Computed values

compound; symmetry; method; formation energy per atom [eV/atom]
Ba2ZnSn; Imm2; DFT (r2SCAN); -0.5
NaSnTe2; I4/mcm; DFT (r2SCAN); -0.5
W2Co3NiSi6; R3m; DFT (r2SCAN); -0.2
Mg2Y3; P4/mmm; DFT-PBEsol; -0.1
BaAgCl6; C2/m; PET-MAD-S 1.6 (machine-learned potential); -1.2
ZrIn2Ga; I4/mmm; hybrid DFT (HSE06); -0.4
tellurium disulfide; P-3m1; r²SCAN+D3(BJ); 0.0
CsAlS2; R-3m; DFT-PBEsol; -1.1